Calculated properties

According to PBEsol ΔSCF on r²SCAN+rVV10 geometries, an N atom (in C6H15InN; bonded to 3 C; accepting an H bond from O) of the adsorbed product of the step O-H* + InMe2(dmp) → O-InMe(dmp)* + CH4 (dmp = 3-dimethylaminopropyl) on ZnO(0001) (wurtzite, hydroxylated, 5.6 bridging OH/nm²) (adsorption density 0.92 nm⁻²) (remark: not checked against measurements; the slab has an unscreened polarization field; the product may have lower forms) has a core-level N 1s binding-energy shift (relative to N bonded to 3 C and In in gaseous InMe2(dmp)) of -2.37 eV.
According to G0W0@ωB97X-D3(BJ)//ωB97X-D3(BJ), gaseous MnI3 (name: manganese triiodide) (remark: not checked against measurements; spin-contaminated) has an ionization energy of occupied level 1, counted from the highest, degenerate levels grouped of 9.2 eV, an ionization energy of occupied level 2, counted from the highest, degenerate levels grouped of 9.4 eV, an ionization energy of occupied level 3, counted from the highest, degenerate levels grouped of 9.5 eV, an ionization energy of occupied level 4, counted from the highest, degenerate levels grouped of 9.7 eV, an ionization energy of occupied level 5, counted from the highest, degenerate levels grouped of 9.9 eV and an ionization energy of occupied level 6, counted from the highest, degenerate levels grouped of 10.1 eV.
At the LAK on r²SCAN geometries level, a Zn atom (neighbours O at 1.95, 1.97, 2.03 and 2.07 Å; nearest metal Zn at 2.93 Å; 5.41 Å from the defect) at an O vacancy holding one H (charge 0; as H on metal; the missing O was bonded to 1 In and 2 Ga; nearest metals Ga at 1.7 Å, In at 2.2 Å, Ga at 2.9 Å, Ga at 3.2 Å and Ga at 3.6 Å) in amorphous phase of In-Ga-Zn-O with 1:4:1 cation stoichiometry (remark: a learned potential made the glass; it may ionize in a larger cell; this form is never the stable one in HSE06) shows a l = 0 component of the spin population in the atom's PAW augmentation sphere of 0.005 electrons, a p-orbital spin population in the atom's PAW sphere of 0.005 electrons and an atomic d spin population ρ_d within the PAW radius of 0.007 electrons.
At the r²SCAN+rVV10 level, an O atom (bonded to 3 Ir of the surface) of the adsorbed product of the step MoO2Cl2 → MoOCl2* + O* on adsorbate-free Ir (111) facet (adsorption density 0.98 nm⁻²) (remark: the product may have lower forms) shows a shortest O–Ir bond length to the surface of 2.03 Å, a longest O–Ir bond length to the surface of 2.04 Å and a height relative to the topmost heavy atom of the surface before adsorption of 1.3 Å.